Computed values

[LDA] rhombohedral GeSb2STe3 [R3m, rhombohedral], As on the Sb site (next to 6 Te), 1 out of 8 (remark: doubtful: it includes the strain energy of another functional's geometry): substitution energy = 0.24 eV